Compound & Space group & System & Theory & Result \\
\hline
wurtzite zinc(II) sulfide & P63mc & S_i & r²SCAN with HSE06 band edges & number of unpaired spins in charge state +2 0.00; number of unpaired spins in charge state +1 1; number of unpaired spins in charge state 0 0.00; number of unpaired spins in charge state -2 0.00 \\
Y4Al2O9 & P21/c & interstitial Y & r²SCAN with HSE06 band edges & number of unpaired spins in charge state +3 0.00; number of unpaired spins in charge state +2 1; number of unpaired spins in charge state +1 0.00; number of unpaired spins in charge state 0 1; number of unpaired spins in charge state -1 0.00; number of unpaired spins in charge state -2 1 \\